crystal; symmetry; system; theory; result; observed
cubic Y₂O₃; -; -; DFT-r2SCAN; static dielectric constant 12.8; static permittivity 15 (cubic)
Mg₂ZrSnO₆; #146; valence-band holes; HSE06+SOC; "thermoelectric power at 900 K and a carrier density of 1e+18 cm⁻³ 912 μV K⁻¹; thermoelectric power at 900 K and a carrier density of 1e+19 cm⁻³ 714 μV K⁻¹; thermoelectric power at 900 K and a carrier density of 1e+20 cm⁻³ 516 μV K⁻¹; thermoelectric power at 900 K and a carrier density of 1e+21 cm⁻³ 317 μV K⁻¹"; -